| formula | symmetry | case | method | remark | result |
|---|---|---|---|---|---|
| hafnium silver silicide (HfAgSi) | P-6m2 | - | rSCAN | - | density of states N(E) averaged over approximately E_F ± 0.2 eV 0.477 states/eV per atom; avg. Fermi velocity v_F 3.138 10⁵ m/s |
| Zr6PtCu | Pm-3 | - | r²SCAN+SOC | - | density of states N(E) averaged over approximately E_F ± 0.2 eV 1.147 states/eV per atom |
| NiSi | Pmmn | - | SCAN | - | density of states N(E) averaged over approximately E_F ± 0.2 eV 0.255 states/eV per atom; avg. Fermi velocity v_F 6.107 10⁵ m/s |
| Fe-Cu-In compound FeCu2In4 | I4/mmm | - | DFT-LDA | not the ground state; doubtful: the run may have ended in a false, metastable or unconverged electronic or spin state | density of states N(E) averaged over approximately E_F ± 0.2 eV 0.781 states/eV per atom; maximum local spin moment 0.000 Bohr magnetons |
| Pt-Al compound Pt2Al3 | I4/mmm | - | MS2 | - | density of states N(E) averaged over approximately E_F ± 0.2 eV 0.247 states/eV per atom |
| Ag-La-Zn-In compound AgLaZnIn2 | I4mm | constrained to the MgLaZnIn2 lattice | WC | - | density of states N(E) averaged over approximately E_F ± 0.2 eV 0.535 states/eV per atom |
| Co-Pt-Ni compound Co2PtNi | I4/mmm | under biaxial strain of -2% in the (100) plane | AM05 | - | density of states N(E) averaged over approximately E_F ± 0.2 eV 1.193 states/eV per atom; avg. Fermi velocity v_F 2.839 10⁵ m/s; spin polarization around the Fermi energy -72.20 %; maximum local spin moment 1.764 Bohr magnetons |
| fluorite-type platinum dialuminide | Fm-3m | +2.25% [001]/[110] shear strain | HSE06 hybrid DFT | - | density of states N(E) averaged over approximately E_F ± 0.2 eV 0.337 states/eV per atom; avg. Fermi velocity v_F 11.66 10⁵ m/s; total energy per atom referenced to zero strain 2.065 meV atom⁻¹; shearing stress (τ) 1.518 GPa |